Calculated properties

compound, space group, system, method, density of states within about 0.4 eV of the Fermi energy [states/eV per atom]
NbMoS4 (niobium molybdenum sulfide), -, 2D form, PBEsol, 0.455
SnGe (tin germanide), P63mc, -, PBE, 0.088